Calculated properties

Task: estimate the r2SCAN result for Cs₂TeCl₂Br₄ (I4/mmm, #139).
Answer: volume 36.0 Å³ per atom

Q: What does PET-OMat-S (machine-learned potential) give for Pb2CdSn2S5 (R-3m)?
A: The volume is 24.9 Å³ per atom.

Task: estimate the PBEsol result for Ge₂OF₂ (P4₂/nmc, #137).
Answer: volume 15.1 Å³ per atom

Q: What does r2SCAN give for FeIr₄In₃ (P4/mmm, #123) (-2.4% equibiaxial strain in (001))?
A: The volume is 15.7 Å³ per atom.

Q: What does MS-PBEl give for ZrNbSi₂P₂ (P4mm, #99)?
A: The volume is 16.1 Å³ per atom.

Task: estimate the PET-OMat-S (machine-learned potential) result for BaLaSn₂O₆ (P4/mmm, #123).
Answer: volume 15.1 Å³ per atom

Task: estimate the LDA result for AgGe2P3 (Imm2).
Answer: volume 20.1 Å³ per atom

Task: estimate the r2SCAN result for Sc₃IrZn₂ (I4/mmm, #139) (+2% equibiaxial strain in (001)).
Answer: volume 18.1 Å³ per atom

Task: estimate the OFR2 result for Cd4SSe2Te (P4/mmm).
Answer: volume 23.1 Å³ per atom

Task: estimate the PBEsol result for Hg₃PI₃ (Pm, #6).
Answer: volume 35.2 Å³ per atom

Q: What does SCAN+rVV10 give for WPt₆Sn (P4/mmm, #123)?
A: The volume is 15.3 Å³ per atom.

Q: What does r2SCAN give for Mg₂NiAl (P6₃/mmc, #194) (under uniaxial strain of +0.75% in the [11̄00] direction)?
A: The volume is 16.7 Å³ per atom.